Simulation summary

Compound; Symmetry; Theory; Result
La2PtSi3; Fmmm; r²SCAN; "interband part of Im ε(ω) at a photon energy of 0.5 eV 24; interband part of Im ε(ω) at a photon energy of 0.75 eV 22; interband part of Im ε(ω) at a photon energy of 1 eV 15; interband part of Im ε(ω) at a photon energy of 1.25 eV 15; interband part of Im ε(ω) at a photon energy of 1.5 eV 16; interband part of Im ε(ω) at a photon energy of 2 eV 19"
BaSrPd₂; Amm2; r²SCAN; "interband part of Im ε(ω) at a photon energy of 3 eV 10; interband part of Im ε(ω) at a photon energy of 5 eV 4.1"
NbVW₆; P4/mmm; r²SCAN; "interband part of Im ε(ω) at a photon energy of 0.5 eV 29; interband part of Im ε(ω) at a photon energy of 0.75 eV 31; interband part of Im ε(ω) at a photon energy of 1 eV 33; interband part of Im ε(ω) at a photon energy of 1.25 eV 33; interband part of Im ε(ω) at a photon energy of 1.5 eV 30; interband part of Im ε(ω) at a photon energy of 2 eV 23"
WO₂(SeO₃); Cc; r²SCAN; "stiffness matrix element C11 66.6 GPa; stiffness matrix element C12 19.4 GPa; stiffness matrix element C13 49.5 GPa; stiffness matrix element C22 68.7 GPa; stiffness matrix element C23 14.0 GPa; stiffness matrix element C33 212 GPa"